Computed values

melt-quenched amorphous InGaZnO4 (quench rate 3 K/ps), In atom (bonded to 5 O at 2.08 to 2.28 Å), no defects, quench #8
functional: LAK on r2SCAN geometries
remark: such values missed their lab check, which had only other elements; a learned potential made the glass
¹¹⁵In nuclear quadrupole coupling constant (C_Q): -140 MHz